Calculated properties

With r²SCAN with semicore states, we obtain for an O atom (bonded to 4 Zn at 1.89 to 2.19 Å) in amorphous multicomponent oxide with In, Ga and Zn cations in a mole ratio of 1:1:4 (undefected host, quenched structure no. 3) (remark: such values missed their lab check; a learned potential made the glass; the sign means little, as η is near 1) a ¹⁷O quadrupolar coupling constant C_Q of -2.67 MHz.
With LAK on r²SCAN geometries, we obtain for an O atom (bonded to 3 In and 1 Zn at 1.96 to 2.36 Å) in amorphous multicomponent oxide with In, Ga and Zn cations in a mole ratio of 2:2:1 (undefected host, quenched structure no. 7) (remark: such values missed their lab check; a learned potential made the glass) a ¹⁷O quadrupolar coupling constant C_Q of -2.98 MHz.
With r2SCAN, we obtain for an O atom (bonded to 2 In and 1 Ga; 3.84 Å from the defect) at an O vacancy holding one H (charge +1; as H on metal; the missing O was bonded to 2 In and 2 Zn; nearest metals In at 1.9 Å, In at 2.4 Å, Zn at 2.8 Å, Zn at 2.8 Å and Zn at 3.0 Å) in InGaZnO4 (amorphous, quench rate = 270 K/ps) (remark: such values missed their lab check; a learned potential made the glass) a ¹⁷O quadrupolar coupling constant C_Q of 4.23 MHz and an EFG asymmetry parameter η of 0.81.
Calculations on an O atom (bonded to 3 Zn; to 4 Zn without the defect; 3.37 Å from the defect) at an O vacancy holding one H (charge -1; as H on metal; the missing O was bonded to 4 Zn; nearest metals Zn at 1.8 Å, Zn at 1.9 Å, Zn at 2.4 Å, Zn at 2.6 Å and Zn at 3.2 Å) in amorphous In-Zn-O with In:Zn = 1:5 with r2SCAN (remark: such values missed their lab check; a learned potential made the glass; it may ionize in a larger cell; metals trap two of the electrons, and in HSE06 such forms are almost never as stable as charge +1; the sign means little, as η is near 1) yield a ¹⁷O quadrupolar coupling constant C_Q of -2.83 MHz and an EFG asymmetry parameter η of 0.96.